* CH3OH* on Si-terminated NbSi2(10-12): rev-vdW-DF2 change in zero-point vibrational energy (ZPVE) upon adsorption 0.05 eV, net charge of the adsorbed species by Bader analysis -0.03 e, adsorbate-induced work function change, one adsorbate per 1.53 nm² -0.58 eV, ω_max of the adsorbate (harmonic) 3559 cm^-1
* amorphous Si3N4 film surface with NH2 and NH site densities of 4.3 and 4.3 nm⁻², respectively, tetrakis(dimethylamido)titanium adsorbed on a full inhibitor layer of acetic acid (bound by AcOH + NH2* → C2H3O2* + NH3; 4.3 per nm²), cell footprint 1.16 nm²: ωB97M-V//r²SCAN+rVV10 (remark: not checked against measurements; one patch of a glass that a learned potential made; the slab has a lower form) energy of molecular adsorption, with negative values meaning bound -0.99 eV
* amorphous In-Ga-Zn oxide (In:Ga:Zn = 2:2:1), Zn atom (neighbours O at 1.95, 1.98, 2.02 and 2.10 Å; nearest metal Ga at 2.97 Å; 3.84 Å from the defect) at interstitial H (charge +1; as a hydroxyl; nearest metals Ga at 2.4 Å, In at 2.5 Å, Ga at 2.5 Å, Zn at 2.6 Å and Ga at 2.9 Å): DFT-r2SCAN (remark: such values missed their lab check; a learned potential made the glass) ⁶⁷Zn quadrupole coupling constant (C_Q) 26.7 MHz, quadrupolar asymmetry parameter ηQ 0.70
* protolytic elimination of HI from MoO2I2 + HCOOH to form MoO2(HCOO)I in the gas phase: transition-state theory with Eckart tunneling on CCSD(T)//ωB97X-D3(BJ) (remark: the same calculation in ωB97M-V missed its lab check on rates; its basis overbinds saddles with such heavy atoms, so the barrier is probably too low) log₁₀[k∞(100 °C)/(cm³ molec⁻¹ s⁻¹)] -22.0, log₁₀[k∞(200 °C)/(cm³ molec⁻¹ s⁻¹)] -20.4, log₁₀[k∞(300 °C)/(cm³ molec⁻¹ s⁻¹)] -19.4, log₁₀[k∞(400 °C)/(cm³ molec⁻¹ s⁻¹)] -18.6
* RP Sr3Ti2O7, film with -1% biaxial strain in the (001) plane, I4/mmm symmetry, ideal Ruddlesden-Popper frame with a ≤ b, single-domain state at constant strain and 0 K: DFT (LDA) (remark: the same calculation in r2SCAN+rVV10 missed its lab check; its symmetry isn't settled) avg. static dielectric constant κ 61.9, out-of-plane static dielectric constant 29.8, static relative permittivity along the a axis 77.9, static relative permittivity along the b axis 77.9, static permittivity εc 29.8
* melt-quenched amorphous InGaZnO4 (quench rate 3 K/ps), O atom (bonded to 1 In, 1 Ga and 2 Zn; 3.04 Å from the defect) at an O vacancy (charge +2; the missing O was bonded to 2 In, 1 Ga and 1 Zn; nearest metals In at 2.4 Å, In at 2.5 Å, Zn at 2.5 Å, Ga at 2.9 Å and Ga at 3.4 Å): LAK on r²SCAN geometries (remark: such values missed their lab check; a learned potential made the glass) ¹⁷O C_Q 3.78 MHz
* single Cu adatom at a B-type step on Cu(111) with Co in every other edge site: DFT-PBEsol (remark: the same calculation in r2SCAN+rVV10 missed its lab check on metal adatoms; the added element's arrangement is assumed) step-foot adsorption energy, E_ads = E(slab+atom) − E(slab) − E(atom) -3.864 eV
* the gas-phase dissociative electron attachment e⁻ + HfCl4(AsH3) → HfCl3(AsH3) + Cl⁻: PBE0-D3(BJ)//ωB97X-D3(BJ) (remark: not checked against measurements) thermochemical reaction threshold ΔE(0 K) 1.54 eV
* adlayer of C6H6 on Si-terminated TiSi2(111) in the C54 phase, 1.82 nm² of surface per periodic cell: rev-vdW-DF2 (remark: at best metastable in rev-vdW-DF2; a forced packing, past saturation; lies above a mixture of thinner and denser layers in rev-vdW-DF2) work function at an adsorbate density of 3.9 nm⁻² 3.69 eV, mean net charge per adsorbate from Bader analysis, coverage 3.9 per nm² -1.05 e
* Zr(NEt2)4 adsorbed on hydroxylated α-Al2O3(0001), with 15.3 bridging OH per nm², coverage 0.73 per nm², intact: r²SCAN+rVV10 (remark: not checked against measurements) ΔE_ads (negative means binding) -1.21 eV
* amorphous SiO2 with 4.1 OH groups/nm², reacted Sn(NMe2)4 (turned into C8H25N4Sn (with H from the slab, on O)), areal coverage of 0.69 per square nanometer: r²SCAN on r²SCAN+rVV10 geometries (remark: one small patch, and a learned potential made the glass; the surface is metastable, as it has a lower form; other products may be lower) adsorbate-induced VL shift vs. the surface before adsorption -0.66 eV
* MoO adsorbed on Si-terminated tetragonal MoSi2(112) precovered with 16.9 Si per nm², 1.24 nm² cell: rev-vdW-DF2 (remark: the surface itself rearranges; the layer rearranges into a lower form than its reference; the layer has a lower arrangement that the search missed) net charge of the adsorbed species by Bader analysis -0.83 e, adsorbate-induced work function change 0.01 eV, ω_max of the adsorbate (harmonic) 632 cm^-1
* tetragonal (P42/nmc) Hf0.5Zr0.5O2 with Sn on 6.25% of the cation sites, clamped to the polar phase's (111) plane at 0% biaxial strain, in its own lowest orientation, one quasi-random Hf15Zr15Sn2O64 cell: DFT-r2SCAN (remark: not checked against measurements) shortest pseudocubic lattice parameter 5.079 Å, intermediate edge length of the pseudocubic cell 5.086 Å, longest pseudocubic lattice constant 5.251 Å
* Hf0.5Zr0.5O2:(Ba,Ta) in the polar Pca2₁ phase, on 6.25% and 12.5% of cation sites respectively, fully relaxed Hf13Zr13Ta4Ba2O64 supercell, one special quasi-random structure: DFT-PBEsol (remark: not checked against measurements) unit-cell dimension a 5.278 Å, unit-cell dimension along the b axis 5.076 Å, cell parameter c 5.081 Å
* CaAg [Cmcm], r2SCAN-relaxed structure, a < c < b: r²SCAN + Boltzmann transport with a constant mean free path (remark: not checked against measurements) relative resistivity change in a transverse magnetic field (orbital effect, averaged over three axes, B times mean free path of 100 T nm) 1.5 %, relative resistivity change in a transverse magnetic field (orbital effect, averaged over three axes, B times mean free path of 1000 T nm) 37 %, three-axis-averaged longitudinal orbital magnetoresistance at Bλ = 100 T·nm 0.62 %, three-axis-averaged longitudinal orbital magnetoresistance at Bλ = 1000 T·nm 13 %
* 2×1-reconstructed Si(001) with rebonded SB steps, otherwise H-terminated, reaction Ge2H6(g) → GeH3* + GeH3* (dissociative adsorption) at two neighbouring rebonded atoms at a step's foot (bare Si and bare Si), cell cross-section 4.73 nm² parallel to the surface: HSE06-D3(BJ)//r²SCAN+rVV10 (remark: r2SCAN+rVV10 missed its lab check on barriers) activation barrier from the adsorbed state 0.39 eV, ΔETS with reactants at infinite separation as reference -0.24 eV, overall barrier height, largest energy difference between any state and a later, higher one 0.39 eV
* gaseous PH(iPr), name: hydrido(isopropyl)phosphorus: binary-encounter-Bethe (BEB) theory on Hartree-Fock orbitals with an ωB97M-V threshold (remark: not checked against measurements) total electron-impact ionization cross section Q_ion(70 eV) 12.1 Å², total electron-impact ionization cross section Q_ion(100 eV) 11.5 Å², total electron-impact ionization cross section Q_ion(200 eV) 8.90 Å², total electron-impact ionization cross section Q_ion(500 eV) 5.10 Å², total electron-impact ionization cross section Q_ion(1000 eV) 3.06 Å²
* reaction AlH(CH3CH(CH3)O)* → AlH* + CH3CH(CH3)O* on Al-terminated γ-TiAl(110): optB88-vdW//rev-vdW-DF2 (remark: the same calculation in rev-vdW-DF2 missed its lab check) activation energy (Ea) relative to the adsorbed reactant state 0.54 eV
* gaseous TeO2Br, name: bromodioxotellurium: ωB97M-V//ωB97X-D3(BJ) (remark: not checked against measurements) IE_ad (rearranged cation structure) 9.34 eV, vertical electron affinity (VEA) 4.15 eV, adiabatic electron affinity (AEA) 4.45 eV, vertical detachment energy of the anion 4.65 eV
* Al(111) substrate with a pseudomorphic Ta coating: RPBE (remark: the same calculation in r2SCAN+rVV10 missed its lab check on wetting) incremental formation energy per atom of layer 1 vs. unstrained bulk metal (negative values indicate wetting) 0.76 eV, energy change per atom on transferring metal from its unstrained bulk to monolayer 2 -0.02 eV, energy change per atom on transferring metal from its unstrained bulk to monolayer 3 0.17 eV, difference in surface energy between the 1 ML-covered and clean substrate, film atoms referenced to the bulk metal 1.70 J m-2, energy released per atom on forming the first monolayer from free gas-phase atoms (positive if exothermic) 6.72 eV, first-monolayer subsurface energy relative to the surface overlayer, per atom (negative if burial is favoured) -0.93 eV
* indium- and yttrium-codoped wurtzite AlN, with 8.33% and 8.33% of cation sites occupied, respectively, fully relaxed Al40In4Y4N48 supercell, one special quasi-random structure: DFT-HSE06 longitudinal sound velocity v33^D 9.43 km/s
* gaseous Mo(NtBu)2(NH2)⁺, singlet, cation of: amidobis(tert-butylimido)molybdenum: ωB97X-D3(BJ) ZPE 7.678 eV
* C2H6 adsorbed on Ru(0001) precovered with 11.8 O per nm², 1.02 nm² cell: rev-vdW-DF2 (remark: this method missed its lab check on clean surfaces) binding energy to the surface (negative if bound) -0.24 eV, weakening of adsorption relative to the clean surface (positive if weaker) 0.03 eV
* HfO2 in the tetragonal P42/nmc structure with Ba replacing 3.12% of the cations, charge-balanced by vacancies on 1.56% of the O sites, lattice-matched to the polar phase's (001) plane under 0% biaxial strain, own minimum-energy orientation, cation disorder from a single Hf31BaO63 SQS: r²SCAN+rVV10 (remark: this method missed its lab check; the tetragonal cell is distorted, and is tetragonal only on average) mean static relative permittivity at constant strain 30.1, ε⊥ at constant strain (4-fold axis in-plane) 32.6, ε_min^S (static, smallest principal value) 23.8, intermediate principal static dielectric constant (strain-clamped) 31.3, ε_max^S (static, largest principal value) 35.2